Calculated properties

| compound | space group | system | functional | density of states within about 0.4 eV of the Fermi energy [states/eV per atom] |
|---|---|---|---|---|
| Al2 Au3 Ga1 | P2_1/m, No. 11 | neutral Al(Ga), 24-atom cell | HSEsol | 0.231 |